Calculated properties

Compound & Space group & System & Method & Remark & Result \\
\hline
amorphous Ti36W24N40 & - & melt-quenched, atoms at rest & r²SCAN + Kubo-Greenwood on PBEsol geometries & this method missed its lab check on glasses; its elements have begun to separate, so it may depend on the cell's size; a learned potential made the glass & residual dc resistivity 232 μΩ cm \\
slab model of the tetragonal ZrO2 (112) surface (P42/nmc, free-standing, 8 cation layers) & - & indexed on a 3.6 × 3.6 × 5.2 Å cell, with 3 × (O replaced by 2 F) on each face per 37 Å² cell & r²SCAN+rVV10 & not checked against measurements; the bare film is only metastable; it may have no barrier to the lower form; only metastable & oxygen-to-fluorine substitution energy of the bare film per O replaced by 2 F (reactant HF, byproduct H2O, negative if favorable) -2.336 eV; shift in bulk-based ionization potential from the bare-slab value (averaged over both surfaces) 2.75 eV \\
amorphous SiO2 (1.4 free OH per nm²) & - & ligand transfer O* + POCl3 → O-POCl2* + Cl*, which hands Cl to a top Si atom (originally bonded to 4 O), 1.45 nm² cell & transition-state theory on ωB97M-V//r²SCAN+rVV10 with a CCSD(T) cluster correction & not checked against measurements; a lower path may exist; one patch of a glass that a learned potential made; the site is in a strained three-membered ring; the surface is metastable, as it has a lower form & log10 of the rate of passing over the activation barrier in s⁻¹ per available site, gas reactant at 1 Torr, 150 °C -20.6; log10 of the rate of passing over the activation barrier in s⁻¹ per available site, gas reactant at 1 Torr, 250 °C -16.6; log10 of the rate of passing over the activation barrier in s⁻¹ per available site, gas reactant at 1 Torr, 350 °C -13.9; base-10 logarithm of the forward rate constant in s⁻¹ at 150 °C, with the adsorbed state as the initial state -18.5; base-10 logarithm of the forward rate constant in s⁻¹ at 250 °C, with the adsorbed state as the initial state -12.7; base-10 logarithm of the forward rate constant in s⁻¹ at 350 °C, with the adsorbed state as the initial state -8.7 \\
the gas-phase oxidative addition IrH(PF3)3 + SiH2Cl2 → IrH2(SiHCl2)(PF3)3 & - & - & r²SCAN-D4//ωB97X-D3(BJ) & the same calculation in ωB97M-V missed its lab check on transition metals' reaction enthalpies & ΔH_rxn at 298 K -168.7 kJ/mol \\
hafnon (hafnium silicate) & - & interstitial Ru atom (Ru_{i}), in the lowest form on its migration path & r2SCAN & not checked against measurements & Ω_rel for q = +2 with EF at the valence-band maximum 9.6 Å³; relaxation volume of the defect with charge +2, electron chemical potential at the CBM 17.6 Å³ \\
wurtzite beryllium oxide & No. 186 & interstitial Fe atom (Fe_{i}) & DD-RSH-CAM & a lower state may be missing; not converged with the cell's size; less sure for a partly filled d or f shell; the host's gap may be too wide; the guest may have taken a host atom's site; this method missed its lab check & (0/2-) charge transition level above the VBM 9.77 eV; (0/2-) charge transition level below the CBM 1.89 eV \\
rhombohedral indium gallium zinc oxide & No. 160 & substitutional vanadium on the In site, ordered model, charge +1, 1 unpaired electron, no free-carrier scattering, 1e20 defects/cm³, 300 K, relaxation-time approximation & r²SCAN + T-matrix and Boltzmann transport & this method missed its lab check on dopants that give free carriers; the defect's scattering is probably a little low; leaves out scattering by the defect's spin or reorientation; the change in the bonds probably reaches beyond the atoms calculated; the real, disordered material conducts heat much less well & cut-off frequency below which phonon modes account for 50% of the lattice heat conduction 1.5 THz; MFP below which phonons contribute 50% of the lattice thermal conductivity 210 nm \\
clean (001) surface of anatase TiO2 with 10.9 O nm⁻² exchanged for F at a ratio of 2 F per O & - & 1.28 nm² cell & rev-vdW-DF2//r²SCAN+rVV10 & a rebuilt layer, which a real surface needn't reach; the starting surface has a lower form & ΔV_vac relative to the unmodified surface, referenced to the bulk-like potential in the slab interior 2.08 eV \\
an O vacancy with added 2 H near the interface of amorphous SiO2 on β-Ga2O3(-201) & - & 1.0 Å into the β-Ga2O3 from interface 1 & HSE06 & one site in one model; a metastable level; the passivant doesn't stay bonded at the defect; includes a wider rearrangement of the stack; this method missed its lab check & E(+4/+3) − EV(β-Ga2O3) 3.42 eV \\
TiSi2(001) (Strukturbericht C54, clean surface) & - & surface Ti atom (bonded to 8 Si, and to Cl of the adsorbate; 0.1 Å above the adsorbate-free surface's top heavy atom; one of 2 alike) beside reacted PCl3 (split into P (on Si and Ti) and 3 × Cl (on Ti)), coverage 0.64 per nm² & r²SCAN on r²SCAN+rVV10 geometries & the thin slab distorts; the surface is metastable, as it has a lower form; other products may be lower & Bader atomic charge q(Ti) in the electronic ground state 1.39 e; Bader charge on Ti in the core-hole state, including the charge of the hole 0.99 e; max–min spread in initial-state Ti 2p3/2 chemical shifts among like atoms 0.09 eV \\
amorphous Ga-Zn oxide (Ga:Zn = 1:1) & - & H atom (neighbours Ga at 1.62 Å (which has 3 O), Zn at 1.94 Å (3 O); nearest O at 2.85 and 2.87 Å) at an O vacancy holding one H (charge +1; as H on metal; the missing O was bonded to 2 Ga and 1 Zn; nearest metals Ga at 1.8 Å, Zn at 2.1 Å, Ga at 2.8 Å, Zn at 2.9 Å and Ga at 3.2 Å) & r2SCAN & such values missed their lab check, which had only other elements; a learned potential made the glass & ²H C_Q 0.075 MHz; ηQ 0.12 \\
a-InGaZnO (In:Ga:Zn = 2:3:1) & - & O atom (bonded to 2 In, 1 Ga and 1 Zn at 1.89 to 2.43 Å), defect-free, quenched sample 8 & r²SCAN with semicore states & such values missed their lab check; a learned potential made the glass & ¹⁷O quadrupolar coupling constant C_Q -1.68 MHz \\